First-principles data

formula & space group & functional & remark & B/G & compressional wave velocity [km/s] & transverse acoustic velocity [km/s] & average speed of sound [km/s] & Debye temperature θD [K] & minimum phonon thermal conductivity [W/(m K)] \\
\hline
Ca5Pd4Au & P4/mmm & r²SCAN & metallic, and in good metals electrons carry most of the heat & 2.33 & 3.89 & 2.03 & 2.27 & 242 & 0.57 \\
Ru3Al2Ge & Cmmm & r²SCAN & metallic, and in good metals electrons carry most of the heat & 1.92 & 6.61 & 3.67 & 4.08 & 514 & 1.4 \\
Zr3Ti2Cu3 & Immm & r²SCAN & metallic, and in good metals electrons carry most of the heat & 3.51 & 4.94 & 2.24 & 2.53 & 291 & 0.78 \\
CuNi2Te4 & Fd-3m & r²SCAN & metallic, and in good metals electrons carry most of the heat & 2.78 & 3.89 & 1.92 & 2.15 & 227 & 0.54 \\
RbAuTe2 & P4/mbm & r2SCAN+rVV10 & - & 1.93 & 2.41 & 1.33 & 1.48 & 135 & 0.26 \\
Ta6VAl & Pm-3 & r²SCAN & metallic, and in good metals electrons carry most of the heat & 2.38 & 4.56 & 2.37 & 2.65 & 305 & 0.77 \\
HfPd4Pt3 & Immm & r²SCAN & metallic, and in good metals electrons carry most of the heat & 2.65 & 4.45 & 2.23 & 2.50 & 299 & 0.80 \\
TbB4 & P4/mbm & r²SCAN & metallic, and in good metals electrons carry most of the heat & 1.21 & 7.70 & 4.83 & 5.31 & 730 & 2.1 \\